Computed values

[PBEsol] CoSiTi in Pnma: V/N = 12.7 Å³ per atom
[r2SCAN] In2N5Y3 in R-3m, (11-20) surface plane, 3.4 Å film: conduction band minimum below the vacuum level = 2.77 eV